Cs3HIRbTe (space group I4mm, no. 107) was studied in r²SCAN+D3(BJ) (remark: doubtful: it includes the strain energy of another functional's geometry), where its energy relative to the composition-weighted average of Cs4TeHI and Rb4TeHI in their I4mm forms equals 20.40 meV per atom. Within HSE06, CuHfSn (space group P63mc, no. 186) (ε_[1-100] = +1%, uniaxial) is found to have a calculated band gap Eg of 0.00 eV. Within HSE06, MgS3SeZn3 (space group Amm2, no. 38) (-3% (001) biaxial strain, out-of-plane dimension fixed) is found to have a calculated band gap Eg of 3.31 eV. Within HSE06+D3(BJ), ReS3TaTe (space group P3m1, no. 156) is found to have a density of electronic states g(E) within roughly 0.2 eV on either side of the Fermi level of 0.453 states/eV per atom, a Voigt–Reuss–Hill shear modulus of 48.64 GPa, a Hill-averaged Young's modulus of 119.6 GPa, a c11 of 193.6 GPa, a c12 of 46.29 GPa and a c13 of 22.70 GPa. Within optB88-vdW, AgSrZn (space group P4/nmm, no. 129) (using the SrPtZn cell parameters) is found to have a calculated band gap Eg of 0.00 eV. GeInLa (space group P3m1, no. 156) was studied in PBEsol, where its volume equals 26.0 Å³ per atom. Within PBEsol, Fe3Ni2Pt (space group P3m1, no. 156) is found to have a lowest zone-centre optic mode frequency (negative when imaginary) of -49.87 1/cm. As4Ga2In3Sb (space group R3m, no. 160) (ε_biax = +1% in the (0001) plane) was studied in r2SCAN, where its volume equals 27.9 Å³ per atom.